crystal & symmetry & system & theory & remark & site-projected net spin of p character (PAW sphere) [electrons] \\
\hline
wurtzite GaN & P63mc & Os on Ga's site, charge +3, spin 1, about C3v symmetry, nucleus: N with 1 Os at 1.86 Å and 3 Ga at 2.07 to 2.09 Å, 1.86 Å from the atom with the most spin, mean of 3 alike & HSE06 hybrid DFT & - & 0.075 \\
ferroelectric orthorhombic hafnium dioxide & - & nearest-neighbor $\mathrm{N_{O}}$–$\mathrm{N_{O}}$ pair, charge +3, spin 1/2, on the O site with 3 Hf at a mean 2.10 Å and the O site with 4 Hf at a mean 2.18 Å, about C1 symmetry, nucleus: N with 1 N at 1.17 Å and 2 Hf at 2.21 to 2.24 Å, part of the defect, 1.17 Å from the atom with the most spin & HSE06 hybrid DFT & the electron may be partly the host's own & 0.192 \\
alpha-aluminium oxide & R$\bar{3}$c & nearest-neighbor $\mathrm{Ca_{Al}}$–$\mathrm{V_{Al}}$ pair, charge -3, spin 1/2, about C1 symmetry, nucleus: O with 4 Al at 1.87 to 2.05 Å, 2.74 Å from the atom with the most spin & HSE06 hybrid DFT & - & 0.027 \\
low quartz (silicon(IV) oxide) & - & nearest-neighbor $\mathrm{F_{O}}$–$\mathrm{Hf_{Si}}$ pair, charge 0, spin 1/2, about C1 symmetry, nucleus: O with 1 Si at 1.60 Å and 1 Hf at 1.91 Å, 4.58 Å from the atom with the most spin & HSE06 hybrid DFT & this charge is never the stable one & 0.014 \\